{"compound": "Al4Co5Si", "space_group": "P4/mmm", "method": "r2SCAN", "unscreened plasma frequency [eV]": 4.00, "√⟨v_F²⟩ [×10⁵ m/s]": 4.65, "product of electrical resistivity ρ and carrier mean free path λ [×10⁻¹⁶ Ω m²]": 15.9, "smallest principal plasma frequency [eV]": 3.56, "plasma frequency along the direction where it is highest [eV]": 4.20, "electrical resistivity times electron mean free path (ρ·λ) for transport along the best axis [×10⁻¹⁶ Ω m²]": 14.2}
{"compound": "CePtSi", "space_group": "I41md", "method": "r2SCAN", "unscreened plasma frequency [eV]": 1.52, "√⟨v_F²⟩ [×10⁵ m/s]": 1.41, "product of electrical resistivity ρ and carrier mean free path λ [×10⁻¹⁶ Ω m²]": 33.7, "smallest principal plasma frequency [eV]": 1.27, "plasma frequency along the direction where it is highest [eV]": 1.63, "electrical resistivity times electron mean free path (ρ·λ) for transport along the best axis [×10⁻¹⁶ Ω m²]": 29.9}
{"compound": "CaGe2Ni3", "space_group": "P63/mmc", "method": "r2SCAN", "unscreened plasma frequency [eV]": 5.03, "√⟨v_F²⟩ [×10⁵ m/s]": 5.93, "product of electrical resistivity ρ and carrier mean free path λ [×10⁻¹⁶ Ω m²]": 12.4, "smallest principal plasma frequency [eV]": 1.74, "plasma frequency along the direction where it is highest [eV]": 6.04, "electrical resistivity times electron mean free path (ρ·λ) for transport along the best axis [×10⁻¹⁶ Ω m²]": 8.88}
{"compound": "RuSn2Y", "space_group": "Cmcm", "method": "r2SCAN", "unscreened plasma frequency [eV]": 3.44, "√⟨v_F²⟩ [×10⁵ m/s]": 5.11, "product of electrical resistivity ρ and carrier mean free path λ [×10⁻¹⁶ Ω m²]": 22.5, "smallest principal plasma frequency [eV]": 2.38, "plasma frequency along the direction where it is highest [eV]": 4.59, "electrical resistivity times electron mean free path (ρ·λ) for transport along the best axis [×10⁻¹⁶ Ω m²]": 13.5}
{"compound": "Ru4ZnSi3", "space_group": "P4/mmm", "method": "r2SCAN", "unscreened plasma frequency [eV]": 6.19, "√⟨v_F²⟩ [×10⁵ m/s]": 6.29, "product of electrical resistivity ρ and carrier mean free path λ [×10⁻¹⁶ Ω m²]": 9.72, "smallest principal plasma frequency [eV]": 5.97, "plasma frequency along the direction where it is highest [eV]": 6.30, "electrical resistivity times electron mean free path (ρ·λ) for transport along the best axis [×10⁻¹⁶ Ω m²]": 9.48}
{"compound": "Zr5CrSb2", "space_group": "I4/mcm", "method": "r2SCAN", "unscreened plasma frequency [eV]": 2.21, "√⟨v_F²⟩ [×10⁵ m/s]": 2.31, "product of electrical resistivity ρ and carrier mean free path λ [×10⁻¹⁶ Ω m²]": 25.8, "smallest principal plasma frequency [eV]": 1.63, "plasma frequency along the direction where it is highest [eV]": 3.05, "electrical resistivity times electron mean free path (ρ·λ) for transport along the best axis [×10⁻¹⁶ Ω m²]": 14.9}
{"compound": "LaNiSn2Zn", "space_group": "P4/nmm", "method": "r2SCAN", "unscreened plasma frequency [eV]": 4.07, "√⟨v_F²⟩ [×10⁵ m/s]": 6.18, "product of electrical resistivity ρ and carrier mean free path λ [×10⁻¹⁶ Ω m²]": 19.7, "smallest principal plasma frequency [eV]": 2.62, "plasma frequency along the direction where it is highest [eV]": 4.62, "electrical resistivity times electron mean free path (ρ·λ) for transport along the best axis [×10⁻¹⁶ Ω m²]": 15.7}
{"compound": "Ba4IPt2", "space_group": "R-3m", "method": "r²SCAN+rVV10", "unscreened plasma frequency [eV]": 2.36, "√⟨v_F²⟩ [×10⁵ m/s]": 4.36, "product of electrical resistivity ρ and carrier mean free path λ [×10⁻¹⁶ Ω m²]": 39.4, "smallest principal plasma frequency [eV]": 1.19, "plasma frequency along the direction where it is highest [eV]": 2.77, "electrical resistivity times electron mean free path (ρ·λ) for transport along the best axis [×10⁻¹⁶ Ω m²]": 29.4}